Task: estimate the LDA (VWN) result for L10 PdAu (P4/mmm) (remark: doubtful: it includes the strain energy of another functional's geometry).
Answer: energy of mixing from Pd and Au in the Fm-3m structure -79.00 meV/atom